Simulation summary

Experimentally, SiC (β, F-43m) has a bulk modulus of 220 GPa. With DFT-r2SCAN, we obtain for carborundum [R-3m] a bulk modulus of 204 GPa.

With GW (G₀W₀@PBE), we obtain for CdI2-type platinum(IV) oxide (+2.4% biaxial strain parallel to (0001)) a theoretical smallest direct gap of 2.888 eV.

With DFT-PBEsol, we obtain for a sheet of Sb2SeTe2 (+2% uniaxial strain along a shortest lattice vector) an electron affinity of 4.4 eV.

Calculations on AgFeSiO$_4$ [Pnma] with DFT-r2SCAN yield a largest spin moment on one atom of 4.110 μB.

With DFT-PBE, we obtain for AuPd$_3$Sn$_4$ [C2/m] (lattice parameters set to AuCu$_3$Sn$_4$ values) a density of states within about 0.2 eV of the Fermi level of 0.395 states/eV per atom.

Calculations on Mn$_6$TaPtN$_2$ [P4/mmm] with PET-OMat-S (machine-learned potential) yield a formation energy of -0.3 eV per atom.

With LAK, we obtain for PdNiGe$_2$ [Pmn2$_1$] (+1% uniaxial deformation along [001]) a density of states within about 0.2 eV of the Fermi level of 0.291 states/eV per atom.

With DFT-PBEsol, we obtain for beta-chromium heminitride [P-31m] (-0.75% biaxial strain parallel to (0001)) a density of states within about 0.2 eV of the Fermi level of 1.022 states/eV per atom, an energy relative to the unstrained cell of 1.386 meV/atom and a mean in-plane stress, positive in tension of -3.090 GPa.

Calculations on Rh5Ni [P-6m2] with PET-OMat-S (machine-learned potential) yield an elastic constant C44 of 54.15 GPa, a Poisson's ratio (Hill average) of 0.336, a longitudinal speed of sound in a polycrystal of 5.407 km/s, a transverse speed of sound in a polycrystal of 2.685 km/s and an elastic Debye temperature of 375.3 K.

Calculations on ordered Hf$_{0.25}$Zr$_{0.75}$S$_2$ [Amm2] with DFT-r2SCAN yield a mean electron effective mass of 0.24 electron masses.

Measurements on WN (phase not stated) find a Young's modulus of 390 GPa (single crystal). With PET-MAD-S 1.6 (machine-learned potential), we obtain for tungsten mononitride [P6$_3$mc] a shear modulus (Hill average) of 81.76 GPa, a Young's modulus (Hill average) of 222.1 GPa, an elastic constant C11 of 342.2 GPa, an elastic constant C12 of 130.2 GPa, an elastic constant C13 of 260.9 GPa and an elastic constant C33 of 609.6 GPa.

Calculations on RhCu [P6$_3$/mmc] (lattice parameters set to CoCu values) with r2SCAN+rVV10 yield a net magnetic moment of 0.2 μB per atom.